First-principles data

Formula  Symmetry  System  Functional  Remark  Substitution energy [eV]
stannite Cu2CdGeTe4  -  Mn_Cu center, 1 of 8 replaced  MACE-MPA-0 (machine-learned potential)  -  0.15
Pb3Hf2SnO9  No. 156  N_O center (site 2 of 3), 1 of 18 replaced  HSE06  doubtful: it includes the strain energy of another functional's geometry  5.44
Au2Cu4Sn3Bi3  No. 156  Pt_Au center (next to 6 Bi and 2 Cu), 1 of 6 replaced  SOGGA  doubtful: it includes the strain energy of another functional's geometry  -0.56
Ni3In  No. 194  Ca_In center, 1 of 6 replaced  r2SCAN  doubtful: it includes the strain energy of another functional's geometry  1.02
Mn2Ge  P63/mmc  Zn substituting for Ge, 1 in 12  PBEsol  -  0.81
CdS  Cm  In substituting for Cd (site 6 of 6), 1 in 18  LDA  doubtful: it includes the strain energy of another functional's geometry  0.79
In3SeF7  -  Br substituting for F (site 1 of 3) in a sheet, 1 in 21  LDA  doubtful: it includes the strain energy of another functional's geometry  1.60
Fe3AuO  Cmcm  S substituting for O, 1 in 6  LDA  doubtful: it includes the strain energy of another functional's geometry  2.19